DFT results

| Crystal | Symmetry | System | Theory | Remark | Result |
|---|---|---|---|---|---|
| tetragonal WSi2 | - | -2.25% [100] uniaxial strain, lateral dimensions fixed | optB88-vdW | - | density of states N(E) averaged over approximately E_F ± 0.2 eV 0.102 states/eV per atom; E(ε) − E(0) 9.143 meV/atom; σ (uniaxial, tension positive) -9.707 GPa |
| Ga2InN3 | P-3m1 | +2% [11-20] uniaxial strain | DFT (LDA) | - | theoretical bandgap 0.00 eV |
| WSeTe | P-6m2 | - | rev-vdW-DF2 | - | average volume per atom 22.9 A^3/atom |
| Pb2PdO3 | Immm | - | DFT (PBE) | - | density ρ 9.784 g/cm^3; average distance from each atom to its closest neighbor 2.213 Å; a 3.622 Å; b lattice parameter 4.077 Å; c 13.07 Å; avg. NN distance at the Pb site (7 neighbors) 2.680 Å |
| Ba2In2O5 | Ima2 | +2% [100] uniaxial strain | DFT (PBEsol) | doubtful | direction-averaged hole mass m_h (harmonic mean) 0.694 m0 |
| LuCoAl | Amm2 | - | DFT (PBE) | - | largest on-site spin moment 0.530 μB |
| Ca3Ga | Fm-3m | - | revTPSS | - | density of states N(E) averaged over approximately E_F ± 0.2 eV 0.708 states/eV per atom; average v_F 3.879 10⁵ m/s |
| AsCl3 | - | isolated sheet | DFT (PBEsol) | - | electron effective mass m* 0.65 m0 |